* Pr2O2Te (praseodymium oxytelluride) (space group I4/mmm), (1 0 1) facet, 3.8 Å thin film: PBEsol surface energy γ 0.77 J/m^2
* NbCoGe (space group F-43m), (110) surface, 6.0 Å film: PBEsol surface energy γ 2.72 J/m^2
* Ta5W2 (space group R-3m), (0001) surface, 19.5 Å film: PET-OMAD-S (machine-learned potential) surface energy γ 3.21 J/m^2
* Zr4Ta2C5 (space group C2/m), (010) surface, 9.7 Å film: LDA surface energy γ 4.37 J/m^2
* Hf2WTiC4 (space group R3m), (11-20) surface, 7.9 Å film: r²SCAN+SOC (remark: doubtful: it includes the strain energy of another functional's geometry) surface energy γ 3.37 J/m^2
* BaPd2InGe (space group P4/nmm), (100) surface, 6.7 Å film: LDA (remark: doubtful: it includes the strain energy of another functional's geometry) surface energy γ 1.00 J/m^2
* (1 0 0) Au2InSb surface (space group Pmmn), 4.4 Å thin film: LDA (remark: doubtful: it includes the strain energy of another functional's geometry) surface energy γ 0.97 J/m^2
* Zr6IrCu5 (space group Cmmm), (010) surface, 20.4 Å film: HSE06 (remark: doubtful: it includes the strain energy of another functional's geometry) surface energy γ 1.74 J/m^2
* (1 0 0) AlCoTi surface (space group I4mm), 8.5 Å thin film: LDA (remark: doubtful: it includes the strain energy of another functional's geometry) surface energy γ 2.55 J/m^2
* (1 1 0) GeIrSr2 surface (space group Amm2), 9.5 Å thin film: MACE-MPA-0 (machine-learned potential) surface energy γ 0.67 J/m^2
* Ni2ZnAl2 (space group P-3m1), (0001) surface, 14.6 Å film: PBEsol surface energy γ 1.78 J/m^2
* (0 0 1) AuO surface (space group C2/c), 5.1 Å thin film: PBEsol surface energy γ 1.03 J/m^2